Simulation summary

RPBE run on sphalerite (zinc sulfide), -2.4% axial strain along [110] at fixed cross-section finished: calculated electronic band gap = 2.18 eV [lab value: unstrained ZnS (β, F-43m): band gap 3.54 eV (300 K)]